First-principles data

| compound | space group | case | method | result |
|---|---|---|---|---|
| tin dibromide (SnBr2) | C2/m, #12 | +0.75% uniaxial strain along [100] | rVV10 | E_strain 0.043 meV atom⁻¹; uniaxial stress (tension positive) 0.060 GPa |
| CuAgB2S4 | I-4 | +1.2% biaxial strain in the (100) plane | r2SCANh | calculated band-gap energy 2.84 eV |